pristine cobalt (0001) substrate, surface Co atom (bonded to 2 H and 9 Co; 0.1 Å above the adsorbate-free surface's top heavy atom) beside reacted H2Se (split into Se (on Co) and 2 × H (on Co)), areal coverage of 1.19 per square nanometer by PBEsol ΔSCF on r2SCAN+rVV10 geometries (remark: its lab check passed, but had no case like this; other products may be lower; about the mean of a spin-split line) -> Co 2p3/2 BE shift from the substrate signal -0.18 eV